Computed values

formula & space group & case & functional & remark & result \\
\hline
AgCl₆Cs₂Sb double perovskite & - & +5.4% shear deformation between [110] and [001] & PBEsol & - & nearest-neighbor distance averaged over all atoms 2.844 Å; d_min(Sb–first shell) 2.638 Å; longest Sb–neighbour distance in the first coordination sphere 2.639 Å \\
PRu₂ & No. 225 & - & optB86b-vdW & - & minimum optical phonon frequency ω_min at the Γ point (imaginary modes negative) 200.9 cm-1 \\
ordered Hf₀.₂₅Zr₀.₂₅Ti₀.₅O₂ & No. 21 & +4.5% biaxial (001) strain at constant perpendicular cell length & PBE & doubtful & electron effective mass 0.97 mₑ \\
Hg₂O₇Pt₂ & No. 227 & -1% strain applied along the [001] axis & PET-OMAD-S (machine-learned potential) & - & strain-induced change in total energy 0.722 meV per atom; stress along the uniaxial loading direction (positive for tension) -1.932 GPa \\
AsMg₂RbSe & No. 119 & - & PBEsol & - & calculated Eg 0.65 eV \\
RhRu₁₁ & No. 38 & ε_biax = +2.4% in the (010) plane & PBEsol & - & volume per atom 13.8 A^3/atom \\
BiCl₂CuSe & No. 63 & ε_biax = +0.8% in the (001) plane & r2SCAN+D3(BJ) & - & volume per atom 22.9 A^3/atom \\
CdI₂ & - & isolated sheet, biaxially strained in plane by +3% & PBEsol & - & electron affinity χ 3.94 eV \\